Calculated properties

formula & symmetry & system & functional & remark & result \\
\hline
In2O3 & Ia-3, no. 206 & cubic bixbyite, relaxed uniaxial tension in the [111] direction & DFT-r2SCAN & - & ε_trans (⊥ load, ⊥ [2-1-1]) at ε_axial = +1% -0.3 %; ε_trans (⊥ load, ⊥ [2-1-1]) at ε_axial = +2.5% -0.8 %; ε_trans (⊥ load, ⊥ [2-1-1]) at ε_axial = +5% -1.5 %; ε_trans (⊥ load, ⊥ [2-1-1]) at ε_axial = +7.5% -2.2 %; ε_trans (⊥ load, ⊥ [2-1-1]) at ε_axial = +10% -2.7 %; ε_trans (⊥ load, ⊥ [2-1-1]) at ε_axial = +12.5% -3.2 % \\
ZnS & P63mc & wurtzite structure, in tension along [10-10], other stresses relaxed & DFT-r2SCAN & - & lateral strain in the [-12-10] direction at 15% elongation -3.7 %; lateral strain in the [-12-10] direction at 15.4% elongation -3.7 %; lateral strain in the [-12-10] direction at 15.8% elongation -3.7 %; lateral strain in the [-12-10] direction at 17.5% elongation -3.6 %; lateral strain in the [-12-10] direction at 20% elongation -2.3 % \\
PtSi & Pnma, no. 62 & isostructural with MnP, axes chosen so that b < a < c, pulled parallel to [010], only the axial stress nonzero & DFT-r2SCAN & in r2SCAN the structure is unstable, or nearly so, even before it's strained & ε_trans (⊥ load, ⊥ [100]) at ε_axial = +15% -7.2 %; ε_trans (⊥ load, ⊥ [100]) at ε_axial = +16.2% -8.2 %; ε_trans (⊥ load, ⊥ [100]) at ε_axial = +17.5% -9.7 % \\
Ru & Fm-3m, no. 225 & [110] compression with full transverse and shear relaxation & DFT-r2SCAN & past the first instability in r2SCAN & [001] lateral strain at a longitudinal compressive strain of 16% 13.1 % \\
RuSi & Pm-3m, no. 221 & stretched along [210], otherwise unconstrained & DFT-r2SCAN & - & ε_trans (⊥ load, ⊥ [001]) at ε_axial = +1% -0.5 %; ε_trans (⊥ load, ⊥ [001]) at ε_axial = +2.5% -1.1 %; ε_trans (⊥ load, ⊥ [001]) at ε_axial = +5% -2.1 % \\